{"formula": "In2HgZnF10", "sg": "P-1", "xc": "r2SCAN meta-GGA", "highest phonon frequency at q = 0 for the cell used in the calculation [cm^-1]": 571.0}
{"formula": "SnGe5C2", "sg": "Cmm2", "xc": "DFT-LDA", "remark": "without LO-TO splitting", "highest-frequency Γ mode without LO–TO splitting [cm^-1]": 557}